Simulation summary

Compound; Theory; Density [g/cm3]; Cohesive energy per atom [eV/atom]; Total density of states (TDOS) at EF [per eV per atom]; observed
ε-Fe2N; DFT-r2SCAN; 6.90; 4.71; 0.469; Fe2N (phase not stated): density 7.08 g/cm³ (X-ray density)